Simulation summary

| formula | system | theory | remark | result |
|---|---|---|---|---|
| gaseous PH2(SiMe3) | name: (trimethylsilyl)phosphine | G0W0@ωB97X-D3(BJ)//ωB97X-D3(BJ) | not checked against measurements | binding energy of occupied level 11 (counted from the highest, with levels of like energy grouped) 22.2 eV; binding energy of occupied level 12 (counted from the highest, with levels of like energy grouped) 23.1 eV |
| gaseous B(NHMe)3 | name: tris(methylamino)borane | G0W0@ωB97X-D3(BJ)//ωB97X-D3(BJ) | not checked against measurements | binding energy of occupied level 11 (counted from the highest, with levels of like energy grouped) 21.7 eV; binding energy of occupied level 12 (counted from the highest, with levels of like energy grouped) 21.9 eV; binding energy of occupied level 13 (counted from the highest, with levels of like energy grouped) 26.8 eV; binding energy of occupied level 14 (counted from the highest, with levels of like energy grouped) 27.8 eV |
| gaseous GeH2(PMe3) | name: dihydrido(trimethylphosphine)germanium | G0W0@ωB97X-D3(BJ)//ωB97X-D3(BJ) | not checked against measurements | binding energy of occupied level 11 (counted from the highest, with levels of like energy grouped) 23.2 eV; binding energy of occupied level 12 (counted from the highest, with levels of like energy grouped) 25.0 eV |